Simulation summary

Formula, Symmetry, System, Method, Average volume per atom [Å^3/atom]
Fe2Co5Ni, I4/mmm, -3% uniaxial strain along [001], PET-OMat-S (machine-learned potential), 11
Sc3NiZn2 intermetallic, "P-3m1, No. 164", at 9 GPa, vdW-DF2, 17
Pt7Al, Fm-3m, +2% uniaxial strain along [111], EAM (force field), 15
ScNa2SbSe2S2, "P2/m, No. 10", -, optPBE-vdW, 23